Formula & Space group & Method & Energy relative to the composition-weighted average of BP and BAs in their F$\bar{4}$3m forms [meV per atom] \\
\hline
B$_{2}$AsP & P$\bar{4}$m2, tetragonal & RPA@r2SCAN & 19.44 \\